Calculated properties

MnTa in Pm-3m
functional: r²SCAN
permittivity at 633 nm (ε1): 22
permittivity at 633 nm (ε2): 35